Computed values

SrNiCr₂O₈ (space group No. 148) by r2SCAN+U => minimum chromium–oxygen bond distance d_min 1.64 angstrom, minimum nickel–oxygen bond distance d_min 2.04 angstrom, minimum strontium–oxygen bond distance d_min 2.85 angstrom
K2GeO2 (space group P-1) by r2SCAN => minimum germanium–oxygen bond distance d_min 1.79 angstrom, minimum potassium–oxygen bond distance d_min 2.66 angstrom
MnF₃ (space group No. 55) by r2SCAN+U => minimum manganese–fluorine bond distance d_min 1.83 angstrom
C₇H₇BN₂O (space group No. 14) by r2SCAN+rVV10 => minimum hydrogen–oxygen bond distance d_min 0.99 angstrom, minimum hydrogen–nitrogen bond distance d_min 1.02 angstrom, minimum carbon–hydrogen bond distance d_min 1.08 angstrom, minimum carbon–nitrogen bond distance d_min 1.30 angstrom, minimum boron–oxygen bond distance d_min 1.37 angstrom, d_NN(C–C) 1.38 angstrom
C26H18F8N4O8 (space group P-1) by r2SCAN+rVV10 => minimum hydrogen–nitrogen bond distance d_min 1.04 angstrom, minimum hydrogen–oxygen bond distance d_min 1.05 angstrom, minimum carbon–hydrogen bond distance d_min 1.07 angstrom, minimum carbon–oxygen bond distance d_min 1.22 angstrom, minimum carbon–fluorine bond distance d_min 1.33 angstrom, minimum carbon–nitrogen bond distance d_min 1.33 angstrom
Na3Pu4O12 (space group P-1) by r2SCAN => minimum plutonium–oxygen bond distance d_min 1.93 angstrom, minimum sodium–oxygen bond distance d_min 2.36 angstrom
Ca2Rh5InGa2 (space group P4/mbm) by r2SCAN => minimum rhodium–gallium bond distance d_min 2.45 angstrom, minimum rhodium–indium bond distance d_min 2.75 angstrom, minimum calcium–gallium bond distance d_min 2.87 angstrom
Ru₂NbGa (space group No. 123) by r2SCAN => minimum ruthenium–gallium bond distance d_min 2.65 angstrom, minimum ruthenium–niobium bond distance d_min 2.69 angstrom
Ag₄Au₅In (space group No. 123) by r2SCAN => d_NN(Ag–Ag) 2.85 angstrom, d_NN(Au–Au) 2.85 angstrom, minimum gold–indium bond distance d_min 2.92 angstrom
ZrIr₇ (space group No. 225) by r2SCAN => d_NN(Ir–Ir) 2.76 angstrom, minimum zirconium–iridium bond distance d_min 2.76 angstrom
CdMnO3 (space group R-3) by r2SCAN+U => minimum manganese–oxygen bond distance d_min 1.91 angstrom, minimum cadmium–oxygen bond distance d_min 2.18 angstrom
C₁₃H₁₆N₂O₂ (space group No. 9) by r2SCAN+rVV10 => minimum hydrogen–oxygen bond distance d_min 1.01 angstrom, minimum hydrogen–nitrogen bond distance d_min 1.02 angstrom, minimum carbon–hydrogen bond distance d_min 1.08 angstrom, minimum carbon–oxygen bond distance d_min 1.24 angstrom, minimum carbon–nitrogen bond distance d_min 1.29 angstrom, d_NN(C–C) 1.38 angstrom
FrTiTe₂ (space group No. 15) by r2SCAN+rVV10 => minimum titanium–tellurium bond distance d_min 2.67 angstrom, minimum francium–tellurium bond distance d_min 3.98 angstrom
ScFeSi2 (space group Pbam) by r2SCAN => minimum iron–silicon bond distance d_min 2.32 angstrom, d_NN(Si–Si) 2.35 angstrom, minimum scandium–silicon bond distance d_min 2.67 angstrom
Zr₂CrNi₉ (space group No. 123) by r2SCAN => minimum chromium–nickel bond distance d_min 2.50 angstrom, d_NN(Ni–Ni) 2.50 angstrom, minimum zirconium–nickel bond distance d_min 2.60 angstrom
FeCoPd₆ (space group No. 123) by r2SCAN => minimum cobalt–palladium bond distance d_min 2.71 angstrom, minimum iron–palladium bond distance d_min 2.71 angstrom, d_NN(Pd–Pd) 2.71 angstrom